Computed values

DFT-r2SCAN run on Ac₃Nb₂N₅S₂ (No. 139) finished: avg. Bader charge (Ac) = 2.10 e, avg. Bader charge (Nb) = 2.41 e, avg. Bader charge (N) = -1.67 e, avg. Bader charge (S) = -1.37 e
DFT-r2SCAN run on LiAgSiF6 (P-31c) finished: avg. Bader charge (Li) = 0.92 e, avg. Bader charge (Ag) = 0.86 e, avg. Bader charge (Si) = 3.41 e, avg. Bader charge (F) = -0.86 e
DFT-r2SCAN run on NbW5Mo4 (P4/mmm) finished: avg. Bader charge (Nb) = 0.73 e, avg. Bader charge (W) = -0.20 e, avg. Bader charge (Mo) = 0.06 e
r²SCAN+rVV10 run on C₁₄H₁₆CdN₂O₆ (No. 14) finished: avg. Bader charge (N) = -1.34 e, avg. Bader charge (H) = 0.22 e, avg. Bader charge (Cd) = 1.37 e, avg. Bader charge (C) = 0.39 e, avg. Bader charge (O) = -1.27 e